Computed values

At the r²SCAN+rVV10 with HSE06 band edges level, Br<sub>S</sub> in hafnium trisulfide in P2<sub>1</sub>/m, no. 11 (crystallographic site 2e at (0.74, 0.25, 0.45), synthesis conditions most favoring the defect) (remark: further charges may be stable) shows an energy of formation for net charge +1 with the electron chemical potential at the VBM of 0.36 eV and an energy of formation for net charge 0 with the electron chemical potential at the VBM of 2.23 eV. At the r²SCAN with HSE06 band edges level, O<sub>i</sub> in barium indate in Ima2, no. 46 (at the allowed chemical potentials that minimize its formation energy) (remark: further charges may be stable) shows an energy of formation for net charge -1 with the electron chemical potential at the VBM of 1.92 eV and an energy of formation for net charge -2 with the electron chemical potential at the VBM of 2.93 eV. According to r²SCAN with HSE06 band edges, interstitial O in Tm3B5O12 in Pmna (in the growth that favours it most) has an energy of formation for net charge +2 with the electron chemical potential at the VBM of 1.61 eV, an energy of formation for net charge +1 with the electron chemical potential at the VBM of 2.28 eV, an energy of formation for net charge 0 with the electron chemical potential at the VBM of 3.33 eV, an energy of formation for net charge -1 with the electron chemical potential at the VBM of 6.82 eV and an energy of formation for net charge -2 with the electron chemical potential at the VBM of 10.82 eV. At the r²SCAN with HSE06 band edges level, Li<sub>Mg</sub> in WMg<sub>3</sub>O<sub>6</sub> in R-3, no. 148 (at the allowed chemical potentials that minimize its formation energy) shows an energy of formation for net charge 0 with the electron chemical potential at the VBM of 1.49 eV and an energy of formation for net charge -1 with the electron chemical potential at the VBM of 2.93 eV.